First-principles data

## Cs3KF4 in Pm-3m
r2SCAN results
formation energy per atom: -2.84 eV/atom